Ga segregant at the Ti-terminated Al(111)/TiN(111) coincidence interface, one solute atom per 0.90 nm², matched at 13:12 surface cells, rotated by 16.1°, TiN strained by -1.7% and -1.7% by r2SCAN (remark: not checked against measurements; an idealized interface, with no sites tried inside the TiN; the fracture surfaces are metastable; the conductor would break within itself first) => surface segregation energy, substitutional solute in bulk Al to the Al fracture surface, negative if bound -0.47 eV
inward diffusion of F at the Al-terminated γ-TiAl(110) surface, indices of the four-atom cell, the most weakly bound atom of an adsorbed layer of 10.2 F atoms/nm² (7 per cell), with the others left on the surface, from its most stable site on the surface to that up to 2.15 Å deep by rev-vdW-DF2 + harmonic transition-state theory (remark: not checked against measurements; a lower route may have been missed; rough, as the saddle is mainly a motion of other atoms) => log₁₀ k (T = 200 °C, k in s⁻¹) -13.1, log₁₀ k (T = 300 °C, k in s⁻¹) -8.6, log₁₀ k (T = 400 °C, k in s⁻¹) -5.5
Si–O bond cleavage in Si(OSiH3)F2-OSiH3 (a cluster model of SiO2) by OH⁻ in aqueous solution, 2 further explicit waters, etchant at 1 mol/L, associative path by ωB97M-V/C-PCM//B3LYP-D4 (remark: this method missed its lab check; the change with temperature is unreliable) => common logarithm of the transition-state theory (TST) rate per bond per second in 1 molar etchant at 80 °C 3.9
reaction Ta(CH3)3Cl2* → Ta(CH2)(CH3)2Cl2* + H* on Al-terminated Al3Ta(110) precovered with 3.6 CH3CH(CH2)CH3 per nm², 1.4 nm² cell by harmonic transition-state theory on RPBE//rev-vdW-DF2 (remark: the layer rearranges into a higher form than its reference, and a lower one may exist; may be too fast, as any rise to the separated fragments isn't counted) => log10 of the unblocked reaction probability per gas-surface encounter at 300 °C (no blocking by the layer) -38.9
CTa2 in P-3m1, Fe substituting for C (Fe_C), rich limits set by the pure elements or spontaneous vacancies, ignoring other compounds by RPBE on r²SCAN geometries (remark: not checked against measurements) => defect formation energy of dissolved Fe, Ta-rich chemical potentials, bulk Fe reference 4.40 eV, defect formation energy of dissolved Fe, C-rich chemical potentials, bulk Fe reference 6.38 eV
hydrogen-terminated silicon (110) with one Si-H bond per top-layer atom, etch step (*Si)(*SiH)2Si(CH3) + HCl(g) → (*Si)(*SiH)SiCl(CH3) + *SiH2 (HCl breaking the Si-Si chain bond), 1.25 nm² cell by transition-state theory on r²SCAN+rVV10 (remark: this method missed its lab check on barriers) => log10 of the reaction rate per free site in s⁻¹ from the gas phase at 1 Torr and 25 °C -25.2, log10 of the reaction rate per free site in s⁻¹ from the gas phase at 1 Torr and 250 °C -13.2, log10 of the reaction rate per free site in s⁻¹ from the gas phase at 1 Torr and 600 °C -6.8, log10 of the elementary-step rate constant in s⁻¹ from the adsorbed state at T = 25 °C -18.7, log10 of the elementary-step rate constant in s⁻¹ from the adsorbed state at T = 250 °C -5.9
wurtzite BeO in P63mc, F on O's site next to a vacancy of O, in its lowest form at each charge by DD-r²SCAN (remark: its two charges lie on unlike sites or axes; not checked against measurements) => (0/-1) charge transition level above the VBM 8.84 eV, pressure coefficient of ε(0/-1) − EV 17 meV/GPa, pressure coefficient of EC − ε(0/-1) 34 meV/GPa
AlN(0001), with OH on three in four of the top Al atoms and H2O on the rest, Si atom (bonded to 2 H and 2 Cl, and to O of the surface) of intact adsorbed SiH2Cl2, coverage 1.00 per nm² by HSE06 ΔSCF on r²SCAN+rVV10 geometries (remark: its lab check passed, but had no case like this; the slab has an unscreened polarization field; the surface is metastable, as it has a lower form; the slab's own field lowers the top's lines by roughly 0.55 eV against the substrate's; at best metastable, as a reacted form is lower; a bond of the surface opens) => Si 2p3/2 binding energy (referenced to the vacuum level of the adsorbate-free surface, calibrated to one measured line) 106.43 eV